ordered CGe0.5Si3.5 in Imm2, no. 44 by GGA-PBEsol => volume 16.0 Å³ per atom